germanium dangling bond back-bonded to three germanium atoms near the interface of GeO2 with Ge(001), 0.9 Å into the Ge from interface 1, total charge 0, reaction: Ge• + H2 → Ge-H + H by RPBE + transition-state theory with a kT/h prefactor (remark: one path at one site in one model; not checked against measurements) => log10 of the zero-point-energy-corrected forward reaction frequency in Hz (s⁻¹) at 125 °C -7.1, log10 of the zero-point-energy-corrected forward reaction frequency in Hz (s⁻¹) at 400 °C 1.3
a Si dangling bond (backed by two Si and one O) near the interface of SiO2 on Si0.75Ge0.25(001) strained to Si, 0.7 Å into the Si0.75Ge0.25 from interface 2, total charge -1, reaction: Si-H → H in one of that atom's back bonds by HSE06 + transition-state theory with a kT/h prefactor (remark: one path at one site in one model; a carrier stays in the bands, so the reacting atoms have another charge; this method missed its lab check) => log10 of the zero-point-energy-corrected forward reaction frequency in Hz (s⁻¹) at 125 °C -11.1, log10 of the zero-point-energy-corrected forward reaction frequency in Hz (s⁻¹) at 400 °C -1.0
O vacancy in the vicinity of the a-InGaZnO4/a-HfO2 interface, 2.4 Å into the amorphous InGaZnO4 from interface 1, total charge +1, reaction: H in the O vacancy → the vacancy + H on a nearby anion by HSE06 + transition-state theory with a kT/h prefactor (remark: one path at one site in one model; not checked against measurements) => log10 of the zero-point-energy-corrected forward reaction frequency in Hz (s⁻¹) at 125 °C -1.7, log10 of the zero-point-energy-corrected forward reaction frequency in Hz (s⁻¹) at 400 °C 4.5
model 2 of the a-SiO2/a-InGaZnO4 interface with a nearby oxygen vacancy, 1.3 Å into the amorphous InGaZnO4 from interface 2, total charge +2, reaction: H in the O vacancy + H on a nearby anion → the vacancy + H2 by HSE06 + transition-state theory with a kT/h prefactor (remark: one path at one site in one model; the reactants have a lower arrangement; not checked against measurements) => log10 of the zero-point-energy-corrected forward reaction frequency in Hz (s⁻¹) at 125 °C 9.5, log10 of the zero-point-energy-corrected forward reaction frequency in Hz (s⁻¹) at 400 °C 11.1
undercoordinated Si atom with three C neighbours near the interface of 4H-SiC/SiO2 on the polar faces of the 4H-SiC, 0.8 Å into the 4H-SiC from interface 1, the Si face, (0001), of 4H-SiC against SiO2, total charge 0, reaction: Si-H → H in one of that atom's back bonds by HISS + transition-state theory with a kT/h prefactor (remark: one path at one site in one model; the same calculation in HSE06 missed its lab check) => log10 of the zero-point-energy-corrected forward reaction frequency in Hz (s⁻¹) at 125 °C -31.8, log10 of the zero-point-energy-corrected forward reaction frequency in Hz (s⁻¹) at 400 °C -13.3, common logarithm of the zero-point-corrected back-reaction rate in s⁻¹ at 125 °C 10.1, common logarithm of the zero-point-corrected back-reaction rate in s⁻¹ at 400 °C 11.5
an O vacancy near the interface of SiO2 on Si(001), 0.0 Å into the Si from interface 1, total charge 0, reaction: Si-Si + HF → Si-F + H-Si by HSE06 + transition-state theory with a kT/h prefactor (remark: one path at one site in one model; an end point may not be fully relaxed; more than one step, with one saddle converged; the reactants have a lower arrangement; not checked against measurements) => log10 of the zero-point-energy-corrected forward reaction frequency in Hz (s⁻¹) at 125 °C -4.7, log10 of the zero-point-energy-corrected forward reaction frequency in Hz (s⁻¹) at 400 °C 2.7
Si_3≡Si• defect near the interface of the HfO2/SiO2/Si(001) stack, 0.4 Å into the Si from interface 1, the upper (001) face of Si against SiO2, total charge +1, reaction: Si-H + H on an anion → bare Si + H2 by HSE06 + transition-state theory with a kT/h prefactor (remark: one path at one site in one model; the reactants have a lower arrangement; this method missed its lab check) => log10 of the zero-point-energy-corrected forward reaction frequency in Hz (s⁻¹) at 125 °C 0.4, log10 of the zero-point-energy-corrected forward reaction frequency in Hz (s⁻¹) at 400 °C 5.7
Si DB backed by three N atoms near the interface of Si3N4 with the polar faces of GaN, 1.0 Å into the amorphous Si3N4 from interface 2, the N face, (000-1), of GaN against Si3N4, total charge 0, reaction: Si• + H2O → Si-OH + H by r²SCAN+rVV10 + transition-state theory with a kT/h prefactor (remark: one path at one site in one model; the released atom ends up bonded, not free; not checked against measurements) => log10 of the zero-point-energy-corrected forward reaction frequency in Hz (s⁻¹) at 125 °C 11.0, log10 of the zero-point-energy-corrected forward reaction frequency in Hz (s⁻¹) at 400 °C 12.0
a regular Al-O bond near the interface of amorphous Al2O3 on amorphous InGaZn4O7, 0.9 Å into the amorphous Al2O3 from interface 1, total charge 0, reaction: Al-O + H2 → Al-H + H-O by r²SCAN+rVV10 + transition-state theory with a kT/h prefactor (remark: one path at one site in one model; the reactants have a lower arrangement; not checked against measurements) => log10 of the zero-point-energy-corrected forward reaction frequency in Hz (s⁻¹) at 125 °C 1.9, log10 of the zero-point-energy-corrected forward reaction frequency in Hz (s⁻¹) at 400 °C 6.6
an O vacancy near the interface of amorphous Al2O3 on amorphous InGa3Zn2O8, 5.2 Å into the amorphous Al2O3 from interface 1, total charge +1, reaction: H in the O vacancy → the vacancy + H on a nearby anion by HSE06 + transition-state theory with a kT/h prefactor (remark: one path at one site in one model; not checked against measurements) => log10 of the zero-point-energy-corrected forward reaction frequency in Hz (s⁻¹) at 125 °C -17.1, log10 of the zero-point-energy-corrected forward reaction frequency in Hz (s⁻¹) at 400 °C -4.6
O vacancy near the interface of SiO2 on relaxed Si0.25Ge0.75(001), 0.1 Å into the Si0.25Ge0.75 from interface 1, total charge 0, reaction: Si-Si + H2 → Si-H + H-Si by HISS + transition-state theory with a kT/h prefactor (remark: one path at one site in one model; the reactants have a lower arrangement; not checked against measurements) => log10 of the zero-point-energy-corrected forward reaction frequency in Hz (s⁻¹) at 125 °C -7.8, log10 of the zero-point-energy-corrected forward reaction frequency in Hz (s⁻¹) at 400 °C 0.9
an O vacancy near the interface of Si4O5N2 on Si(001), 1.9 Å into the amorphous Si4O5N2 from interface 1, total charge +1, reaction: Si-H-Si → Si-Si + H on a nearby anion by r²SCAN + transition-state theory with a kT/h prefactor (remark: one path at one site in one model; not checked against measurements) => log10 of the zero-point-energy-corrected forward reaction frequency in Hz (s⁻¹) at 125 °C -10.0, log10 of the zero-point-energy-corrected forward reaction frequency in Hz (s⁻¹) at 400 °C -0.4, common logarithm of the zero-point-corrected back-reaction rate in s⁻¹ at 125 °C -14.5, common logarithm of the zero-point-corrected back-reaction rate in s⁻¹ at 400 °C -3.1
normal As–As bond in the vicinity of the In0.5Ga0.5As(001)/Al2O3 interface (In0.5Ga0.5As with As termination), 1.2 Å into the In0.5Ga0.5As from interface 2, the lower As-terminated (001) face of In0.5Ga0.5As against Al2O3, total charge 0, reaction: As-As + H2 → As-H + H-As by r²SCAN + transition-state theory with a kT/h prefactor (remark: one path at one site in one model; a higher saddle may be missing; more than one step, with one saddle converged; not checked against measurements) => log10 of the zero-point-energy-corrected forward reaction frequency in Hz (s⁻¹) at 125 °C 2.1, log10 of the zero-point-energy-corrected forward reaction frequency in Hz (s⁻¹) at 400 °C 6.8, common logarithm of the zero-point-corrected back-reaction rate in s⁻¹ at 125 °C 1.5, common logarithm of the zero-point-corrected back-reaction rate in s⁻¹ at 400 °C 6.4
an O vacancy near the interface of monoclinic HfO2(001) on amorphous SiO2, 1.5 Å into the monoclinic HfO2 from interface 1, total charge +2, reaction: H in the O vacancy + H on a nearby anion → the vacancy + H2 by HSE06 + transition-state theory with a kT/h prefactor (remark: one path at one site in one model; not checked against measurements) => log10 of the zero-point-energy-corrected forward reaction frequency in Hz (s⁻¹) at 125 °C -7.2, log10 of the zero-point-energy-corrected forward reaction frequency in Hz (s⁻¹) at 400 °C 1.3, common logarithm of the zero-point-corrected back-reaction rate in s⁻¹ at 125 °C 10.2, common logarithm of the zero-point-corrected back-reaction rate in s⁻¹ at 400 °C 11.6
(001) silicon with a Si2N2O overlayer, Si dangling bond (backed by three Si, a centre of the Pb family) near the interface, 0.8 Å into the Si from interface 1, total charge 0, reaction: Si-H + H′2 → Si-H′ + HH′ by r²SCAN+rVV10 + transition-state theory with a kT/h prefactor (remark: one path at one site in one model; the same calculation in HSE06 missed its lab check) => log10 of the zero-point-energy-corrected forward reaction frequency in Hz (s⁻¹) at 125 °C -16.4, log10 of the zero-point-energy-corrected forward reaction frequency in Hz (s⁻¹) at 400 °C -4.2, common logarithm of the zero-point-corrected back-reaction rate in s⁻¹ at 125 °C -17.7, common logarithm of the zero-point-corrected back-reaction rate in s⁻¹ at 400 °C -4.9
vacant O site near the boundary between HfO2/SiO2 and a Si0.75Ge0.25(001) layer constrained to the in-plane Si lattice constant, 0.7 Å into the amorphous SiO2 from interface 1, the upper (001) face of Si0.75Ge0.25 against SiO2, total charge +1, reaction: among the atoms of Si-H-Si, a step that breaks Si-H and forms Si-Si and O-H by HISS + transition-state theory with a kT/h prefactor (remark: one path at one site in one model; a more direct path may be much lower; not checked against measurements) => log10 of the zero-point-energy-corrected forward reaction frequency in Hz (s⁻¹) at 125 °C -18.0, log10 of the zero-point-energy-corrected forward reaction frequency in Hz (s⁻¹) at 400 °C -5.2
regular aluminum-oxygen bond near the interface of amorphous Al2O3 on amorphous InGaZnO4, 0.3 Å into the amorphous InGaZnO4 from interface 1, total charge 0, reaction: among the atoms of Al-O + HF, a step that breaks In-O, In-O, In-O, In-O, In-O, O-Al and O-H and forms In-F, In-O, In-O, In-O, In-O, O-Al and O-H by HSE06 + transition-state theory with a kT/h prefactor (remark: one path at one site in one model; a more direct path may be much lower; may include a change elsewhere in the stack; not checked against measurements) => log10 of the zero-point-energy-corrected forward reaction frequency in Hz (s⁻¹) at 125 °C -9.0, log10 of the zero-point-energy-corrected forward reaction frequency in Hz (s⁻¹) at 400 °C 0.2, common logarithm of the zero-point-corrected back-reaction rate in s⁻¹ at 125 °C -7.4, common logarithm of the zero-point-corrected back-reaction rate in s⁻¹ at 400 °C 1.2
regular Si-O bond near the interface of SiO2 on the polar faces of GaN, 1.3 Å into the amorphous SiO2 from interface 1, the Ga face, (0001), of GaN against SiO2, total charge 0, reaction: Si-O + HF → Si-F + H-O by RPBE + transition-state theory with a kT/h prefactor (remark: one path at one site in one model; not checked against measurements) => log10 of the zero-point-energy-corrected forward reaction frequency in Hz (s⁻¹) at 125 °C -11.8, log10 of the zero-point-energy-corrected forward reaction frequency in Hz (s⁻¹) at 400 °C -1.5, common logarithm of the zero-point-corrected back-reaction rate in s⁻¹ at 125 °C -13.8, common logarithm of the zero-point-corrected back-reaction rate in s⁻¹ at 400 °C -2.7
N-Si2 dangling bond near the polar Al0.25Ga0.75N/Si3N4 interfaces, 1.8 Å into the amorphous Si3N4 from interface 2, the N face, (000-1), of Al0.25Ga0.75N against Si3N4, total charge 0, reaction: among the atoms of N• + H2, a step that breaks N-H and N-H and forms N-Si, N-H and Si-H by LC-ωPBE + transition-state theory with a kT/h prefactor (remark: one path at one site in one model; a more direct path may be much lower; the dangling bond's spin starts on another atom; more than one step, with one saddle converged; not checked against measurements) => log10 of the zero-point-energy-corrected forward reaction frequency in Hz (s⁻¹) at 125 °C -15.5, log10 of the zero-point-energy-corrected forward reaction frequency in Hz (s⁻¹) at 400 °C -3.7
Ge dangling bond backed by two Si and one Ge near the interface of SiO2 on relaxed Si0.5Ge0.5(001), 0.5 Å into the Si0.5Ge0.5 from interface 2, total charge 0, reaction: Ge• + H2 → Ge-H + H by HSE06 + transition-state theory with a kT/h prefactor (remark: one path at one site in one model; the released atom ends up bonded, not free; the reactants have a lower arrangement; this method missed its lab check) => log10 of the zero-point-energy-corrected forward reaction frequency in Hz (s⁻¹) at 125 °C 9.9, log10 of the zero-point-energy-corrected forward reaction frequency in Hz (s⁻¹) at 400 °C 11.4
O vacancy in the vicinity of the a-In3GaZn2O8/a-HfO2 interface, 0.5 Å into the amorphous In3GaZn2O8 from interface 2, total charge +2, reaction: H in the O vacancy + H on a nearby anion → the vacancy + H2 by r²SCAN + transition-state theory with a kT/h prefactor (remark: one path at one site in one model; not checked against measurements) => log10 of the zero-point-energy-corrected forward reaction frequency in Hz (s⁻¹) at 125 °C -1.1, log10 of the zero-point-energy-corrected forward reaction frequency in Hz (s⁻¹) at 400 °C 4.9
V_O near the a-Al2O3/bixbyite-In2O3(001) interface, 0.1 Å into the bixbyite In2O3 from interface 2, total charge 0, reaction: the O vacancy + H2 → 2 H on its cations by RPBE + transition-state theory with a kT/h prefactor (remark: one path at one site in one model; may include a change elsewhere in the stack; more than one step, with one saddle converged; not checked against measurements) => log10 of the zero-point-energy-corrected forward reaction frequency in Hz (s⁻¹) at 125 °C 6.5, log10 of the zero-point-energy-corrected forward reaction frequency in Hz (s⁻¹) at 400 °C 9.4, common logarithm of the zero-point-corrected back-reaction rate in s⁻¹ at 125 °C -3.5, common logarithm of the zero-point-corrected back-reaction rate in s⁻¹ at 400 °C 3.5